Crystal & Space group & Theory & Result \\
\hline
Im-3m Mo(111) on P63/mmc Cr2AlC(0001) & - & r2SCAN+rVV10 & interfacial work of separation 4.57 J/m^2; smallest cross-interface atomic separation 2.31 Å; contact potential difference Φ(Mo) − Φ(Cr$_2$AlC) -0.720 eV \\
Pd$_4$Al$_9$O$_{16}$ & P$\bar{3}$m1, No. 164 & DFT-r2SCAN & net magnetization 0.02 μB per atom \\
In$_{0.3125}$Ga$_{0.6875}$As$_{0.6875}$P$_{0.3125}$–In$_{0.4375}$Al$_{0.3125}$Ga$_{0.25}$P heterointerface, (001) orientation, at the in-plane lattice constant of GaAs & - & HSE06 with spin–orbit coupling & conduction band lineup (In$_{0.4375}$Al$_{0.3125}$Ga$_{0.25}$P measured from In$_{0.3125}$Ga$_{0.6875}$As$_{0.6875}$P$_{0.3125}$) 0.290 eV; valence band lineup (In$_{0.3125}$Ga$_{0.6875}$As$_{0.6875}$P$_{0.3125}$ measured from In$_{0.4375}$Al$_{0.3125}$Ga$_{0.25}$P) 0.613 eV; theoretical band gap of In$_{0.3125}$Ga$_{0.6875}$As$_{0.6875}$P$_{0.3125}$ 1.24 eV; theoretical band gap of In$_{0.4375}$Al$_{0.3125}$Ga$_{0.25}$P 2.15 eV \\
C2/c Ta2O5(110) on Cmce P(010) & - & r2SCAN+rVV10 & interfacial work of separation 0.503 J/m^2; smallest cross-interface atomic separation 2.80 Å; interfacial dipole energy 0.655 eV \\